DFT results

Within harmonic transition-state theory on r2SCAN+rVV10//rev-vdW-DF2, the surface reaction N2H4(ads) → 2 NH2(ads) on Mo(110) with PF3 preadsorbed at a coverage of 3.6 nm⁻² (1.12 nm² cell) (remark: the same calculation in rev-vdW-DF2 missed its lab check on clean surfaces' barriers; any barrier to entering the layer is left out) is found to have a log10 of the probability of reaction per impinging gas molecule at 300 °C, provided the layer does not block it of 0.0.